Simulation summary

Compound & System & Functional & Remark & Result \\
\hline
Mo(110)-(2×1)-O, 0.5 ML O in threefold hollow sites & one impact of a neutral 50 eV Ar atom, incident at 30° from the normal, on a line that passes 0.18 Å from Mo at the top and 1.82 Å from O 1.1 Å above the top, slab at 0 K & r2SCAN molecular dynamics & one trajectory, not a mean & total kinetic energy of the atoms remaining at the end of the 555 fs trajectory 6.36 eV; net potential energy gained by the end of the 555 fs simulation 6.85 eV; E$_{diss}$ (damping into the surrounding solid, end of the 555 fs run) 25.17 eV \\
a-SiO$_{2}$ bearing 4.1 Si–CH$_{3}$ groups per nm² & one impact of a neutral 50 eV Ar atom, incident along the normal, on a line that passes 0.98 Å from H 1.2 Å above the top and 1.54 Å from H 1.4 Å above the top, slab at 0 K & r2SCAN molecular dynamics & the total energy wasn't well conserved; the slab is thin for this impact; one trajectory, not a mean; a learned potential made the glass & total kinetic energy of the atoms remaining at the end of the 342 fs trajectory 14.12 eV; net potential energy gained by the end of the 342 fs simulation 12.90 eV; E$_{diss}$ (damping into the surrounding solid, end of the 342 fs run) 21.54 eV \\